DFT results

At the DFT-r2SCAN level, ZrTi2Co9 (R-3m) shows a total magnetic moment per atom of 0.90 μB/atom. At the r2SCAN+rVV10 shifted to the HSE06 gap level, ordered Ba0.5Ca0.5AgSb (P-3m1) shows an ordinary refractive index at 589 nm of 4.70 and a n (E ∥ c, λ = 589 nm) of 4.38. At the DFT-r2SCAN level, Y3Al4 (Immm) shows a hyperbolic window width of 0.00 eV and an interband ε_2 averaged over 800–2500 nm of 27. According to DFT-r2SCAN, YNiSi2 (Cmcm) has a shortest Ni–Si bond length of 2.25 angstrom and a shortest Y–Si bond length of 3.01 angstrom. At the DFT-HSE06 level, CsTlCdBr4 (P21/m) shows a calculated minimum direct band gap of 4.40 eV, a calculated E_gap with SO coupling of 4.05 eV and a calculated minimum direct band gap with spin-orbit coupling of 4.05 eV. At the r2SCAN+U level, In3CrO6 (P21/c) shows an antiferromagnetic ordering temperature of 2.5 K, a molecular-field ordering temperature of 3.3 K, a Weiss temperature of -2.8 K, a magnon bandwidth of 0.59 meV, a maximum magnon velocity of 0.38 km/s and a min. magnon speed of 0.22 km/s. At the DFT-r2SCAN level, K2TiF6 (Fm-3m) shows an energy separation ΔE to the next valence band of 0.00 eV. At the r2SCAN+U level, Rb2PuO2Br4 (C2/m) shows a Rb 4p electron count per atom (filled states) of 6.0, a centroid of the occupied Rb 4p PDOS (E_VBM = 0) of -9.11 eV, a Pu 6d electron count per atom (filled states) of 1.7, a centroid of the occupied Pu 6d PDOS (E_VBM = 0) of -3.09 eV, a Pu 5f electron count per atom (filled states) of 4.9 and a centroid of the occupied Pu 5f PDOS (E_VBM = 0) of -2.30 eV. At the DFT-r2SCAN level, Ni3Ir2Cu (Fddd) shows a N(E_F) including spin-orbit coupling of 0.98 per eV per atom and a cohesive energy E_c including the spin-orbit interaction of 5.03 eV per atom. According to DFT-r2SCAN, V4Cr3Ir (P4/mmm) has an ε_2^inter(3 eV) of 30 and an ε_2^inter(5 eV) of 9.4. According to DFT-r2SCAN, ScRuIrGa (Pmmm) has a real part ε_1 of the complex permittivity for 633 nm light of 8.5 and an absorptive part ε_2 of the complex permittivity for 633 nm light of 15. According to r2SCAN+U, Ca3Fe6Sn2O16 (Pm) has a distance to the convex hull of 68 meV atom⁻¹, a crystal density of 5.10 g/cm3 and an energy of formation including the spin-orbit interaction of -2.088 eV per atom. At the DFT-r2SCAN level, SrIrIn4 (Cmcm) shows a CIELAB lightness L* of 83, a CIE 1976 a* coordinate of 0.00, a b* value of 4 and a chroma C* of 4. According to DFT-r2SCAN, Zr3BP (Cmcm) has a volume per atom of 17.5 Å³/atom. According to DFT-r2SCAN, MnPd6Cu2 (C2/m) has a Mn 3d electron count per atom (filled states) of 5.4, an E_F-referenced center of mass of the occupied Mn 3d partial DOS of -2.94 eV, a Pd 4d electron count per atom (filled states) of 9.4, an E_F-referenced center of mass of the occupied Pd 4d partial DOS of -2.51 eV, a Cu 3d electron count per atom (filled states) of 9.8 and an E_F-referenced center of mass of the occupied Cu 3d partial DOS of -2.11 eV. At the DFT-r2SCAN level, Mg7Sn (I4/mmm) shows a N(E_F) including spin-orbit coupling of 0.37 per eV per atom. According to DFT-r2SCAN, EuPt2(SO4)4 (C2/m) has a formation energy of -1.42 eV per atom. At the DFT-r2SCAN level, VW3Mo8 (Immm) shows a closest Mo–Mo contact distance of 2.71 angstrom, a shortest V–Mo bond length of 2.71 angstrom and a shortest W–Mo bond length of 2.71 angstrom. At the r2SCAN+rVV10 level, La6RuSe5 (C2/m) shows a μ_Ru of -0.10 Bohr magnetons. At the DFT-r2SCAN level, Ti6IrSn (Pm-3) shows a Ti 3d electron count per atom (filled states) of 3.0, an E_F-referenced center of mass of the occupied Ti 3d partial DOS of -1.27 eV, an Ir 5d electron count per atom (filled states) of 7.9, an E_F-referenced center of mass of the occupied Ir 5d partial DOS of -3.00 eV, a Sn 5s electron count per atom (filled states) of 1.3 and an E_F-referenced center of mass of the occupied Sn 5s partial DOS of -8.41 eV. According to r2SCAN+SOC, ordered CdSn0.5Ge0.5P2 (I-4) has a depth of the split-off band below the valence-band maximum of 0.082 eV, a valence-band spin splitting of 0.00 meV and a spin-splitting energy ΔE (CB) of 0.00 meV. At the DFT-r2SCAN level, TiRhGe (Pnma) shows a shortest Rh–Ge bond length of 2.44 angstrom and a shortest Ti–Ge bond length of 2.70 angstrom. According to DFT-r2SCAN, AgPdO2 (I4122) has a distance to the convex hull of 68 meV atom⁻¹, an energy of cohesion of 3.53 eV per atom and a crystal density of 7.58 g/cm3. According to r2SCAN+rVV10, Rb2Hg2SnTe4 (C2/m) has a volume per atom of 35.5 Å³/atom. According to DFT-r2SCAN, MgMnHfSe4 (Imma) has a distance to the convex hull of 58 meV atom⁻¹, an energy of cohesion of 4.36 eV per atom, a crystal density of 5.53 g/cm3 and an energy of formation including the spin-orbit interaction of -1.296 eV per atom. According to DFT-r2SCAN, CuMgAs2O7 (P21/c) has a distance to the convex hull of 3 meV atom⁻¹, an energy of cohesion of 4.43 eV per atom and a crystal density of 4.41 g/cm3. At the DFT-r2SCAN level, PdRhIrO6 (P-31c) shows an O 2p electron count per atom (filled states) of 4.8 and an E_F-referenced center of mass of the occupied O 2p partial DOS of -4.58 eV. At the r2SCAN+rVV10 level, C10H6Cl6HgN2 (P-4b2) shows a shortest C–H bond length of 1.08 angstrom, a shortest C–N bond length of 1.33 angstrom, a closest C–C contact distance of 1.39 angstrom, a shortest C–Cl bond length of 1.73 angstrom, a shortest Hg–N bond length of 2.38 angstrom and a shortest H–Cl bond length of 2.59 angstrom. At the r2SCAN+rVV10 level, Tb4Sb3 (I-43d) shows an avg. Bader charge (Tb) of 1.37 e and an avg. Bader charge (Sb) of -1.83 e. At the DFT-r2SCAN level, SrIrTeO6 (P-31c) shows an electric field gradient V_zz at Sr of -5.33 ×10²¹ V/m², an EFG asymmetry (Sr) of 0.41, a size of the Sr NMR quadrupolar coupling C_Q of 39.3 MHz, a highest zero-field quadrupole resonance frequency of the Sr nuclei of 6.46 MHz, an electric field gradient V_zz at Te of 9.95 ×10²¹ V/m² and an EFG asymmetry (Te) of 0.08. At the r2SCAN+rVV10 level, Ag6Br5F (P3m1) shows an electron DOS effective mass of 0.32 mₑ, an effective conduction band density of states (300 K) of 4.5e+18 cm⁻³, an energy offset of the second conduction band from the first of 0.81 eV, a hole effective mass of 1.8 mₑ, a m_dh* of 3.0 mₑ and an effective DOS N_v (T = 300 K) of 1.3e+20 cm⁻³. According to r2SCAN+rVV10, CuRhF5 (C2/c) has a CBM effective mass of 36.00 mₑ.